Within PBEsol, the (110) surface of ZrPtZnIn [F-43m] (9.3 Å film) (remark: doubtful) is found to have a density of states within about 0.2 eV of the Fermi level of 0.326 states/eV per atom.
Within r²SCAN+SOC, SrLa3Al8 [No. 8] is found to have a density of states within about 0.4 eV of the Fermi level of 0.516 states/eV per atom.
Pb_Al in Ba2Mg3Al [No. 166] (1-in-4 replacement) was studied in PBEsol, where its substitution energy equals -1.00 eV.
Within r2SCAN, RbBeF3 [No. 19] is found to have a formation energy of -3.38 eV per atom.
Within WC, Hf6TiMoC6N2 [No. 44] (remark: doubtful: it includes the strain energy of another functional's geometry) is found to have a formation energy of -1.14 eV per atom.
Bi2S3 [No. 159] was studied in HSE06, where its theoretical band gap equals 1.15 eV. As measured, Bi2S3 (orthorhombic, Pnma) has a band gap of 1.3 eV.
A (100)-oriented surface of Ca2AlF8 [No. 12] (4.4 Å thin film) was studied in PET-MAD-S 1.6 (machine-learned potential), where its surface energy equals 0.81 J/m².
Within r²SCAN+D3(BJ), PtCd2Ag2 [No. 8] is found to have a density of states within about 0.4 eV of the Fermi level of 0.296 states/eV per atom and an energy of mixing from PtAg4 and PtCd4 in the I4/m structure of -60.81 meV/atom.
Within r2SCAN, Co_Pd (site 1 of 5) in MgHf3Pd12 [No. 123] (1-in-24 replacement) is found to have a spin polarisation near the Fermi level of -17.15 %, a net spin moment of the cell of 2.222 μB and a largest spin moment on one atom of 2.085 μB.
Within HSE06, Fe3Pt2Ni5 [No. 123] is found to have a theoretical band gap of 0.00 eV.
Within r2SCAN, the (11-20) surface of LaNiO6I [P312] (7.8 Å film) is found to have a surface energy of 1.22 J/m².
RbLiZnTeS [No. 20] was studied in HSE06, where its hole mass (harmonic mean over directions) equals 0.782 m_e and its energy of mixing from RbLiZnTe2 and RbLiZnS2 in the I-4m2 structure equals 22.14 meV/atom.
Ta2Ni3Ge [No. 194] was studied in r2SCAN, where its formation energy equals -0.33 eV per atom.
Within LDA, Sn_Li (site 1 of 3) in Li7TaO6 [No. 146] (1-in-14 replacement) (remark: doubtful: it includes the strain energy of another functional's geometry) is found to have a substitution energy of 5.78 eV.
ordered Ba0.2Ca0.8Te [No. 12] was studied in PBEsol, where its hole mass (harmonic mean over directions) equals 0.319 m_e.
Neutral V_Ba (site 3 of 3) in Ba3MgTaNbO9 [No. 156] (30-atom supercell, elemental reference states) was studied in optPBE-vdW (remark: doubtful: it includes the strain energy of another functional's geometry), where its formation energy equals 9.04 eV.